## B substituting for Si at the coincidence interface of tetragonal MoSi2(110) with N-terminated TiN(111), lowest-energy site, one solute atom per 0.71 nm², 4:9 surface unit cell match, twist angle 0.1°, TiN strain 0.9% and 0.6%
r2SCAN results
remark: an idealized interface, with no sites tried inside the TiN
minimum B-N distance from the solute: 1.37 Å
Bader charge of the B solute: 0.82 e
V_Vor(B solute): 14.1 Å3

## B at the coincidence interface of Ru(0001) with TiN(001), most stable site, one solute atom per 1.01 nm², matched at 16:11 surface cells, rotated by 4.3°, TiN strained by 3.1% and -0.2%
r2SCAN results
remark: an idealized interface, with no sites tried inside the TiN
minimum B-N distance from the solute: 1.40 Å
Bader charge of the B solute: 0.67 e
V_Vor(B solute): 8.8 Å3